Simulation summary

amorphous In-Ga-Zn oxide (In:Ga:Zn = 1:3:6), Zn atom (neighbours O at 1.88, 1.93, 2.01 and 2.03 Å; nearest metal Zn at 3.03 Å; 2.42 Å from the defect) at interstitial H (charge +1; as a hydroxyl; nearest metals Ga at 2.4 Å, Zn at 2.4 Å, Zn at 2.6 Å, Ga at 3.2 Å and Zn at 3.4 Å); DFT (r2SCAN) (remark: such values missed their lab check; a learned potential made the glass); quadrupole coupling C_Q of ⁶⁷Zn -23.2 MHz; field-gradient asymmetry η 0.69
NH$_{2}$/NH-terminated amorphous Si$_{3}$N$_{4}$ (4.3 NH$_{2}$/nm², 4.3 NH/nm²), reaction N-H* + MoO2Cl2 → N-MoO2Cl* + HCl at a full inhibitor layer of CF3C2H4SH (bound by CF3C2H4SH + NH2* → C3H4SF3* + NH3; 3.4 per nm²), surface cell area 1.16 nm²; ωB97M-V//r2SCAN+rVV10 (remark: not checked against measurements; its edge-sharing tetrahedra may be unusually reactive; one patch of a glass that a learned potential made; the separated products may be too high; the slab has a lower form); reaction energy (from the separated reactants to the separated products) 0.86 eV
gas-phase ion-pair formation e⁻ + TeH(SiMe3) → Te(SiMe3)⁺ + H⁻ + e⁻; ωB97M-V//ωB97X-D3(BJ) (remark: not checked against measurements); thermochemical threshold energy at 0 K 9.87 eV
a-InGaO (In:Ga = 2:1), O atom (of a hydroxyl; neighbours In at 2.19 Å (which has 6 O), In at 2.23 Å (6 O), In at 2.40 Å (5 O); H at 0.980 Å; 0.98 Å from the defect) at interstitial H (charge +1; as a hydroxyl; nearest metals In at 2.6 Å, In at 2.6 Å, In at 2.9 Å, In at 3.2 Å and Ga at 3.4 Å); LAK on r2SCAN geometries (remark: such values missed their lab check; a learned potential made the glass); quadrupole coupling C_Q of ¹⁷O -6.23 MHz; field-gradient asymmetry η 0.40
adsorbate-free Co(0001) surface, ordered monolayer of the alkyne C6H10 (R-C≡CH → RCC* + ½ H2, R = butyl), 3.81 molecules/nm², 1 per cell; optB88-vdW on rev-vdW-DF2 geometries (remark: not checked against measurements); reaction energy per molecule (from the uncoated surface and the gas, negative if favourable) -2.24 eV
atomic C adsorbed on Rh(111) precovered with 6.0 CO per nm², 1.01 nm² cell; rev-vdW-DF2 (remark: this method missed its lab check on clean surfaces); formation energy (against CH4(g) and H2(g)) 1.67 eV; change in adsorption energy from the clean surface (positive if weaker) 0.27 eV
H interstitial close to the Si(111)/SiO$_{2}$ interface, host a-SiO$_{2}$, depth from interface 2: 0.1 Å, bonded neighbors: 2 Si at q = +1, 1 Si at q = -1; DFT (r2SCAN) (remark: one site in one model; the same calculation in HSE06 missed its lab check); effective correlation energy U (charge 0) -0.04 eV
reaction SiCl2N(C(CH3)(NCH3))(CH3)* → Me-amd* + SiCl2* on Ni/Si-terminated NiSi(010) (axes b < a < c), Me-amd: N,N'-dimethylacetamidinate; optB88-vdW//rev-vdW-DF2 (remark: the same calculation in rev-vdW-DF2 missed its lab check); activation barrier from the adsorbed reactant 0.39 eV
aqueous oxidation of the Si-Si bond of Si(OH)-Si at a corner of a ten-atom cage cut from silicon and capped with H, as on a (111) face (a cluster model of silicon) by H2O2, 3 extra explicit H2O, [etchant] = 1 M, multistep oxidation pathway; r2SCAN-D4/SMD//B3LYP-D4 (remark: this method missed its lab check; the change with temperature is unreliable); log10 of the Eyring rate per bond in s⁻¹ (80 °C, 1 mol/L of etchant) 0.3
perovskite CaTiO3, (110) film at +2% biaxial strain, space group Pna21, pseudocubic axes a ≤ b; DFT (LDA) (remark: the same calculation in r2SCAN+rVV10 missed its lab check; the cell is polar, so this may be a frozen ferroelectric's response; r2SCAN+rVV10 missed a lab check of how strain shifts anatase's soft mode); soft-mode frequency along a 120 cm-1; soft-mode frequency along b 120 cm-1; soft-mode frequency along c 128 cm-1; soft-mode share of the ionic permittivity along a 0.43; soft-mode share of the ionic permittivity along b 0.43; soft-mode share of the ionic permittivity along c 0.64
silicon (100) surface (2×1) whose dimers each carry one hydrogen atom and one OH group, with all the groups on the same side of the row, surface Si atom (bonded to O and 2 Si, and to F of the adsorbate; 1.5 Å below the adsorbate-free surface's top heavy atom) beside reacted hexafluorobutadiene (split into C4F5 (on Si) and F (on Si)), surface coverage 0.85 nm⁻²; r2SCAN ΔSCF on r2SCAN+rVV10 geometries (remark: its lab check passed, but had no case like this; other products may be lower); core-level Si 2p3/2 binding energy (from the vacuum level of the adsorbate-free surface, calibrated to one measured line) 105.56 eV; core-level Si 2p3/2 binding-energy shift (relative to the substrate's own line) 1.99 eV; initial-state part of the Si 2p3/2 shift (relative to the substrate's own line) 1.12 eV; final-state (screening) part of the Si 2p3/2 shift (relative to the substrate's own line) 0.87 eV
pristine surface of amorphous InGaZnO$_{4}$, N atom (bonded to 3 Si, and to Zn of the surface) of intact adsorbed trisilylamine, surface coverage 0.86 nm⁻²; PBEsol ΔSCF on r2SCAN+rVV10 geometries (remark: its lab check passed, but had no case like this; one small patch, and a learned potential made the glass; at best metastable, as a reacted form is lower); core-level N 1s binding energy (from the vacuum level of the adsorbate-free surface, calibrated to one measured line) 403.66 eV
a-GaZnO (Ga:Zn = 1:2), Zn atom (with a share of the trapped electrons; neighbours O at 1.99, 2.04 and 2.06 Å; nearest metal Ga at 2.57 Å; 1.63 Å from the defect) at an O vacancy (charge 0; the missing O was bonded to 1 Ga and 2 Zn; nearest metals Ga at 1.5 Å, Zn at 1.6 Å, Zn at 2.0 Å, Ga at 3.1 Å and Zn at 3.6 Å); HSE06 ΔSCF on r2SCAN geometries (remark: not checked against measurements; a learned potential made the glass); core-level Zn 2p binding-energy shift (relative to its element's mean in the defect-free film) -0.02 eV
4H-SiC (P63mc), Cl on C's site next to a vacancy of Si, 4H polytype, charge +1, spin 1, on the hexagonal site of Si and the quasi-cubic site of C, about Cs symmetry, nucleus: Cl with 3 Si at 2.26 to 2.29 Å, part of the defect, 3.05 Å from the atom with the most spin; DD-PBE0 on HSE06 geometries (remark: the isotropic part lacks core polarization); isotropic ³⁵Cl hyperfine coupling a -8.25 MHz; axial ³⁵Cl hyperfine coupling b (A∥ = a + 2b) -0.15 MHz
Al-substituting Mn at the [001] symmetric tilt Σ5 (310) grain boundary in CsCl-type NiAl, Γ = 1/0.78 atoms/nm²; DFT (r2SCAN) (remark: not checked against measurements; the host has moments that may be an artifact); Rice-Wang change in the work of separation per solute atom (negative if embrittling) (solute at its most stable site on either fracture surface) -0.16 eV; change in the work of separation per area (solute at its most stable site on either fracture surface) -0.03 J/m²; free-surface segregation energy from a substitutional site in bulk NiAl (negative if bound) (solute at its most stable site on either fracture surface) -0.30 eV
the gas-phase dissociative electron attachment e⁻ + Mo(OMe)4 → Mo(OMe)3⁻ + OCH3; PBE0-D3(BJ)//ωB97X-D3(BJ) (remark: not checked against measurements; a ground state's spin is unsure); thermochemical threshold energy at 0 K 2.64 eV